Calculations on Nb5 Si1 Zn2 (I4/mcm) with DFT (r2SCAN) yield a calculated density of 7.91 g cm⁻³, an energy above the lowest-energy combination of other phases of 31 meV atom⁻¹, a cohesive energy Ec of 5.26 eV per atom and a density of states at the Fermi level of 0.42 per eV per atom.